Calculated properties

formula & space group & case & method & remark & result \\
\hline
(11-20)-oriented hexagonal Au2AgPd surface & P-6m2 & 7.2-Å-thick slab & DFT-PBE & - & work function 4.76 eV \\
GaAl2P3 & Imm2 & (010) surface, 5.8 Å film & PW91 & - & ionization potential 5.62 eV \\
trigonal TiWC & P3m1 & - & DFT-PBE & - & lowest optical phonon at the zone centre (negative if imaginary) 178.5 cm⁻¹ \\
orthorhombic TaV2Mn3Sn2 & Amm2 & - & DFT-PBE & doubtful: it includes the strain energy of another functional's geometry & energy of mixing from V3Mn3Sn2 and Ta3Mn3Sn2 in the P-6m2 structure 2.390 meV/atom \\
Pd & Fm-3m & - & DFT-PBEsol & doubtful & density of states within about 0.4 eV of the Fermi level 1.685 states/eV per atom \\
cubic cobaltosic oxide (Co3O4) & Fd-3m & neutral Co monovacancy (VCo) (6-fold site), 28-atom supercell & DFT-PBEsol & doubtful & net spin moment of the cell 0.004 μB; largest spin moment on one atom 2.091 μB \\
PdNb2S3Se3 & - & ultrathin sheet & DFT-r2SCAN & - & lattice constant a 3.338 Å; lattice constant b 18.67 Å; height between the outermost atoms 3.513 Å \\
beta-zirconium monosilicide & - & neutral native Zr interstitial (Zr_i), Si-rich limit, 24-atom supercell & PET-OMat-S (machine-learned potential) & - & defect formation energy 8.49 eV \\